With G0W0@ωB97X-D3(BJ)//ωB97X-D3(BJ), we obtain for gaseous C2HF3 (name: trifluoroethylene) (remark: not checked against measurements) a binding energy of occupied level 9 counted down from the HOMO, degenerate levels counted once of 20.4 eV, a binding energy of occupied level 10 counted down from the HOMO, degenerate levels counted once of 22.1 eV, a binding energy of occupied level 11 counted down from the HOMO, degenerate levels counted once of 26.0 eV, a binding energy of occupied level 12 counted down from the HOMO, degenerate levels counted once of 38.8 eV and a binding energy of occupied level 13 counted down from the HOMO, degenerate levels counted once of 40.5 eV.